First-principles data

According to rev-vdW-DF2, AsBa2ISe2Sr2 (P2/m, no. 10) has a volume per atom of 36.5 Å3/atom.
According to rSCAN, LiRhSe2 (P-3m1, no. 164) has a calculated E_g (direct) of 0.900 eV.
According to LDA, Cd2HgS4Zn (P-4m2, no. 115) has a harmonic average of the effective mass of holes over crystal directions of 0.197 mₑ, a Hill shear modulus of 20.68 GPa, a Hill Young's modulus E_H of 56.62 GPa, an elastic stiffness coefficient c11 of 105.1 GPa and an elastic stiffness coefficient c12 of 44.35 GPa.
At the GGA-PBEsol level, B6NP5 (Pmm2, no. 25) shows a longitudinal wave speed c_L in a polycrystal of 11.11 km s⁻¹, a polycrystalline transverse sound velocity of 6.907 km s⁻¹ and a Debye temperature from elastic constants of 1033 K.
At the HISS level, NiAl4 (R-3m) shows a calculated band gap E_g of 0.00 eV.
At the r2SCAN+D4 level, Ga2NP (Pmn21, no. 31) shows a calculated band gap E_g of 0.00 eV.
According to GGA-PBEsol, Cd5MgS6 (P3m1, no. 156) (remark: without LO-TO splitting) has a highest Γ-point phonon frequency of 362 cm^-1.
At the PET-OMat-S (machine-learned potential) level, GeLa2Ni3 (R-3m, no. 166) shows a Hill shear modulus of 18.85 GPa, a Hill Young's modulus E_H of 52.78 GPa, an elastic stiffness coefficient c11 of 130.4 GPa, an elastic stiffness coefficient c12 of 59.88 GPa, an elastic stiffness coefficient c13 of 72.43 GPa and an elastic stiffness coefficient c33 of 125.3 GPa.
According to r²SCAN, Sr2SiO4 (strontium orthosilicate) (Fddd, no. 70) has a calculated band gap E_g of 4.65 eV.
At the r²SCAN level, BaMgOPo (P63mc, no. 186) (remark: without LO-TO splitting) shows a highest Γ-point phonon frequency of 632 cm^-1.
At the r²SCAN level, InAl2P2Sb (Cm) (+2.4% uniaxial strain along [100]) shows an energy difference ΔE with respect to the unstrained lattice of 5.305 meV/atom and an axial stress under uniaxial loading (tensile positive) of 2.860 GPa.
At the r2SCAN+SOC level, Mg3S2Se2Te2Zn3 (C2, no. 5) shows a harmonic average of the effective mass of holes over crystal directions of 0.393 mₑ and an excess enthalpy over a mechanical mixture of Imm2 Mg3SSeTe and Imm2 Zn3SSeTe of -11.85 meV/atom.
According to PET-OMat-S+D3(BJ) (machine-learned potential), Al3AsPSb (C2221, no. 20) (at 3 GPa) has an isotropic average of the lattice thermal conductivity tensor at 300 K of 24.11 W/(m K) and an isotropic average of the lattice thermal conductivity tensor at 300 K in the absence of isotopic disorder of 24.39 W/(m K).
At the GGA-PBEsol level, In3Sc2Se6Y (C2/m, no. 12) shows a volume per atom of 25.2 Å3/atom.
According to HSE, Ag2K2Se4Ti (C222, no. 21) (remark: doubtful: it includes the strain energy of another functional's geometry) has a ΔH_f of -1.05 eV atom⁻¹.
According to r²SCAN, CuGaSeTe (Cc, no. 9) has a Hill shear modulus of 29.98 GPa, a Hill Young's modulus E_H of 77.33 GPa, a highest Γ-point phonon frequency of the simulation cell of 234.2 cm^-1, an excess enthalpy over a mechanical mixture of I-42d CuGaSe2 and I-42d CuGaTe2 of 14.16 meV/atom, a VRH Poisson's ratio of 0.290 and a longitudinal wave speed c_L in a polycrystal of 4.191 km s⁻¹.